Simulation summary

According to r²SCAN+rVV10, KLiO (No. 194) has a magnetic moment of 0.00 Bohr magnetons per atom.
According to PBE, Th2AsN2 (No. 139) has a magnetic moment of 0.00 Bohr magnetons per atom.
According to r²SCAN, BaZrB2O6 (Pmn21) has a magnetic moment of 0.00 Bohr magnetons per atom.
At the r²SCAN+rVV10 level, LiPS4 (No. 12) shows a magnetic moment of 0.00 Bohr magnetons per atom.